- CaMgF4 (space group P4/mmm), Ag_Ca, 1 in 4: PBE calculated largest Eg near the Fermi energy 4.763 eV, calculated E_LUMO − E_HOMO 0.000 eV